First-principles data

- the reaction Ir(C2H4)* → Ir* + C2H4* on Ir(111) precovered with 5.8 N per nm², 1.03 nm² cell: optB88-vdW//rev-vdW-DF2 (remark: the same calculation in rev-vdW-DF2 missed its lab check on clean surfaces' barriers; the surface itself rearranges; the clean surface was searched harder than the layer; only an estimate, as no saddle converged) coverage-induced shift of the transition-state energy from its clean-surface value, both relative to the gas phase 1.27 eV
- the reaction CH3CH2OH* → CH3CHOH* + H* on Ru(0001) precovered with 1.3 hfac per nm², 1.59 nm² cell, hfac: hexafluoroacetylacetonate: r2SCAN+rVV10//rev-vdW-DF2 (remark: the same calculation in rev-vdW-DF2 missed its lab check on clean surfaces' barriers; the clean surface's cell may differ in width) coverage-induced shift of the transition-state energy from its clean-surface value, both relative to the gas phase -0.28 eV
- the reaction Mo(CH2CHCH2)Cp(CO)2* + O* → Mo(CH2CHCH)Cp(CO)2* + OH* on Mo(110) precovered with 9.1 O per nm², 1.75 nm² cell: rev-vdW-DF2 (remark: this method missed its lab check on clean surfaces' barriers; the layer rearranges into a higher form than its reference, and a lower one may exist; the clean surface's cell may differ in width; it binds differently on the clean surface) coverage-induced shift of the transition-state energy from its clean-surface value, both relative to the gas phase 2.23 eV
- SiH3N(CH3)2* → SiH2N(CH3)2* + H* on Ni/Si-terminated NiSi(111) with 8.6 preadsorbed CO per nm², 1.16 nm² of surface per periodic cell: rev-vdW-DF2 (remark: this method missed its lab check on clean surfaces' barriers; the barrier may be too high, as the path starts above the reactants' lowest state; the surface itself rearranges; the layer rearranges into a higher form than its reference, and a lower one may exist; it binds differently on the clean surface; the clean surface's value is doubtful) coverage-induced shift of the transition-state energy from its clean-surface value, both relative to the gas phase 1.56 eV
- reaction Rh(C2H4)2(acac)* → Rh(CH3C(O)CHC(CH2)O)(C2H4)2* + H* on Rh(211) precovered with 11.2 H per nm², 1.78 nm² cell, acac: acetylacetonate: rev-vdW-DF2 (remark: this method missed its lab check on clean surfaces' barriers; it binds differently on the clean surface) coverage-induced shift of the transition-state energy from its clean-surface value, both relative to the gas phase 0.82 eV
- reaction Cu(hfac)(cod)* → Cu(CF3C(O)CC(CF3)O)(cod)* + H* on Al-terminated θ-CuAl2(001) precovered with 3.8 CH3 per nm², 1.83 nm² cell, cod: 1,5-cyclooctadiene, hfac: hexafluoroacetylacetonate: RPBE//rev-vdW-DF2 (remark: the surface itself rearranges; the search may have missed a lower arrangement of the layer; the clean surface was searched harder than the layer; the clean surface's value is doubtful; it binds differently on the clean surface) coverage-induced shift of the transition-state energy from its clean-surface value, both relative to the gas phase 0.82 eV